HSE06 predicts that a (001)-oriented surface of orthorhombic B2GdRu2 in Fddd, #70 (film thickness 7.3 Å) has a calculated band gap of 0.00 eV.
r²SCAN predicts that a (10-10)-oriented surface of hexagonal Bi2Sc6Zn in P-62m, #189 (film thickness 20.2 Å) has a surface energy of 1.05 J/m².
r²SCAN predicts that a (110)-oriented surface of tetragonal Mn3TaTi2 in P4/mmm, #123 (film thickness 6.3 Å) (remark: doubtful) has a work function of 4.64 eV.
PET-OMat-S (machine-learned potential) gives the neutral Sc vacancy (V(Sc)) (site 1 of 2) in tetragonal In3N6Sc2Y in P4mm, #99 (vs. pure elements, 48 atoms/cell) a formation energy of 8.36 eV.
LDA predicts that a (11-20)-oriented surface of rhombohedral InScSe2 in R-3m, #166 (film thickness 3.9 Å) has an electron affinity of 3.93 eV.
r²SCAN+SOC gives triclinic As6P9S3Sc16Zr2 in P-1, #2 (pair arrangement: intermediate) a density of states within about 0.4 eV of the Fermi level of 0.246 states/eV per atom.
HSE06 gives the (010) surface of BaSnBi2 in Cmcm (12.3 Å film) (remark: doubtful) a work function of 2.92 eV.
r²SCAN+D3(BJ)-ATM predicts that As on the Bi site (As(Bi)) in rhombohedral Al2BaBi2O7 in R32, #155 (site fraction 1/8) has a substitution energy of -0.73 eV.
r²SCAN predicts that a neutral Fe-on-Co antisite (Fe(Co)) in tetragonal BaCoFeP2 in I-4m2, #119 (25 atoms/cell) has a density of states within about 0.4 eV of the Fermi level of 0.422 states/eV per atom.
HSE06 gives tetragonal FeNi3Pt4 in I4/mmm, #139 a calculated band gap of 0.00 eV.
r²SCAN predicts that N on the C site (N(C)) in rhombohedral CSY2 in R-3m, #166 (site fraction 1/7) has a substitution energy of -2.64 eV.
r²SCAN gives a (100)-oriented surface of orthorhombic Mg2S2SeZn in Cmc21, #36 (film thickness 6.0 Å) a surface energy of 0.66 J/m².